Crystal, Case, Theory, Remark, Result
hydroxylated (001) surface of anatase TiO2 with 4.7 terminal OH groups per nm², "surface O atom (bonded to H and Ti, and to Al of the adsorbate; donating an H bond to O; level with the adsorbate-free surface's top heavy atom) beside the adsorbed product of the step O-H* + AlCl3 → O-AlCl2* + HCl, θ = 0.78 nm⁻²", r2SCAN ΔSCF on r2SCAN+rVV10 geometries, "its lab check passed, but had no case like this; the real surface's full reconstruction is left out; the product may have lower forms", "core-level O 1s binding energy (from the vacuum level of the adsorbate-free surface, calibrated to one measured line) 537.80 eV; core-level O 1s binding-energy shift (relative to the substrate's own line) 2.14 eV; initial-state part of the O 1s shift (relative to the substrate's own line) 0.59 eV; final-state (screening) part of the O 1s shift (relative to the substrate's own line) 1.55 eV"
bare amorphous Al2O3, "surface O atom (bonded to 2 Al, and to C of the adsorbate; 0.1 Å above the adsorbate-free surface's top heavy atom) beside intact adsorbed acetylacetone (enol), coverage 0.90 per nm²", PBEsol ΔSCF on r2SCAN+rVV10 geometries, "one small patch, and a learned potential made the glass; at best metastable, as a reacted form is lower", "core-level O 1s binding energy (from the vacuum level of the adsorbate-free surface, calibrated to one measured line) 538.18 eV; core-level O 1s binding-energy shift (relative to the substrate's own line) 1.29 eV"
TMS-functionalized α-cristobalite SiO2(101) with 2.4 O-TMS and 2.4 OH per nm², "O atom (in a molecule with no bond to the surface; bonded to C and Si; one of 4 alike) of intact adsorbed Si(OEt)4, θ = 0.61 nm⁻²", PBEsol ΔSCF on r2SCAN+rVV10 geometries, "its lab check passed, but had no case like this; one of several forms of this termination", "core-level O 1s binding energy (from the vacuum level of the adsorbate-free surface, calibrated to one measured line) 537.30 eV; core-level O 1s binding-energy shift (relative to the substrate's own line) 0.08 eV"
"hydroxylated monoclinic HfO2(-111), with 2.3 terminal OH and 2.3 bridging OH per nm²", "surface O atom (bonded to 3 Hf, and to Zr of the adsorbate; 1.4 Å below the adsorbate-free surface's top heavy atom) beside the adsorbed product of the step O-H* + O-Zr(NMe2)3* → (O)2Zr(NMe2)2* + HNMe2 (earlier: Zr(NMe2)4 binds at O-H and loses NMe2 as HNMe2), coverage 0.76 per nm²", HSE06 ΔSCF on r2SCAN+rVV10 geometries, "its lab check passed, but had no case like this; the product may have lower forms", "core-level O 1s binding energy (from the vacuum level of the adsorbate-free surface, calibrated to one measured line) 534.80 eV; core-level O 1s binding-energy shift (relative to the substrate's own line) -0.39 eV"
hydroxylated (0001) surface of wurtzite ZnO with 5.6 bridging OH groups per nm², "O atom (bonded to C; 3.7 Å above the adsorbate-free surface's top heavy atom; one of 3 alike) of intact adsorbed Mo(CO)6, θ = 0.92 nm⁻²", r2SCAN ΔSCF on r2SCAN+rVV10 geometries, "its lab check passed, but had no case like this; the slab has an unscreened polarization field; the slab's own field lowers the top's lines by roughly 0.2 eV against the substrate's; a bond of the surface opens", "core-level O 1s binding energy (from the vacuum level of the adsorbate-free surface, calibrated to one measured line) 536.29 eV; core-level O 1s binding-energy shift (relative to the substrate's own line) 3.01 eV; initial-state part of the O 1s shift (relative to the substrate's own line) 2.29 eV"
clean Ir(111) surface, "O atom (in CO; bonded to C) of the adsorbed product of the step Ni(CO)4 → Ni(CO)3* + CO*, θ = 0.98 nm⁻²", r2SCAN ΔSCF on r2SCAN+rVV10 geometries, "its lab check passed, but had no case like this; the product may have lower forms", "core-level O 1s binding energy (from the Fermi level, calibrated to one measured line) 532.09 eV"
clean GaN(10-10), "O atom (bonded to C and Al, and to Ga of the surface) of intact adsorbed AlMe2(OiPr), θ = 1.01 nm⁻²", HSE06 ΔSCF on r2SCAN+rVV10 geometries, "its lab check passed, but had no case like this; at best metastable, as a reacted form is lower", "core-level O 1s binding energy (from the vacuum level of the adsorbate-free surface, calibrated to one measured line) 536.67 eV"